r²SCAN+D4 run on diarsenic trioxide [Pc] finished: calculated minimum direct band gap = 1.07 eV; vs measured: As2O3 (monoclinic, P21/c): band gap = 4.0 eV
HSE06 run on Tl3VO4 [I-42m] finished: calculated minimum direct band gap = 2.64 eV